Calculated properties

At the HSE06 hybrid DFT level, a neutral Nb-on-Ta antisite in Nb5Ta2 in C2/m, #12 (niobium-rich, 28 atoms/cell) (remark: doubtful: it includes the strain energy of another functional's geometry) shows a formation energy of 0.02 eV.
At the HISS level, the (10-10) surface of Y6AlTe2 in P-62m (21.3 Å film) shows a density of states within about 0.2 eV of the Fermi level of 0.734 states/eV per atom.
At the BLYP level, a neutral Sb-on-Cd antisite in CdCaBaSb2 in Cmc2_1, #36 (pure-element reservoirs, 30-atom supercell) (remark: doubtful: it includes the strain energy of another functional's geometry) shows a formation energy of 1.78 eV.
At the rSCAN level, Al2Cu3Ag2 in P3m1, #156 (remark: doubtful: the k-mesh, or the interpolation on it, may be too coarse) shows a density of states within about 0.4 eV of the Fermi level of 0.225 states/eV per atom.
At the rev-vdW-DF2 level, GaInAl2Te2Se2 in Pm, #6 shows a hole mass (harmonic mean over directions) of 0.193 m_e and an energy of mixing from In3GaTe2Se2 and Al3GaTe2Se2 in the R3m structure of -9.161 meV/atom.
According to optB88-vdW, a substitutional Bi impurity at the Ta site in TaTi2ZrN4 in P2/m, #10 (substitution level 1/4) (remark: doubtful: it includes the strain energy of another functional's geometry) has a substitution energy of 7.04 eV.
According to BEEF-vdW, Se substituting for Ru in Ca2Ru2O7 in I41/amd (1 in 8) has a density of states within about 0.4 eV of the Fermi level of 0.710 states/eV per atom.
According to DFT-LDA, PtFeSc2 in Fm-3m, #225 has a density of states within about 0.4 eV of the Fermi level of 0.525 states/eV per atom.
According to DFT (PBEsol), Ba3AsPS8 in P3m1, #156 has a volume of 25.3 Å³ per atom.
At the HSE06 hybrid DFT level, a (11-20)-cut slab of ZnKP (approximately 8 Å thick, with Cs on the outermost K sites) shows an ionization potential of 3.40 eV.
At the r2SCAN meta-GGA level, RhMo3Nb4 in Pmmm, #47 shows a density of states within about 0.4 eV of the Fermi level of 0.631 states/eV per atom.
At the HISS level, the alpha″-Fe8N (101) surface (16.5 Å thin film) (remark: doubtful: this k-mesh is coarse for a metal) shows a work function of 4.49 eV.
According to DFT (PBEsol), the wurtzite BP (10-10) surface (11.0 Å thin film) has an electron affinity of 4.54 eV.
At the DFT (PBEsol) level, S substituting for O (next to 2 Ge) in GdMnGe2O7 in Cmme (1 in 28) shows a net spin moment of the cell of 44 μB and a largest spin moment on one atom of 6.876 μB.
At the DFT (PBEsol) level, a substitutional Li impurity at the Fe site (site 2 of 4) in Fe13Ge3 in Pm-3m, #221 (substitution level 1/26) shows a density of states within about 0.4 eV of the Fermi level of 0.961 states/eV per atom, a spin polarisation near the Fermi level of -6.71 %, a net spin moment of the cell of 47.44 μB and a largest spin moment on one atom of 2.449 μB.
According to HSE06 hybrid DFT, a (0001)-cut slab of W4Ti3 (t_film ≈ 13 Å, surface ∥ parent {111}_cubic, outermost W → Re) has a work function of 4.75 eV.